{"compound": "CrZrVO6", "space_group": "P42nm", "method": "r2SCAN+U", "V/N [Å³ per atom]": 11}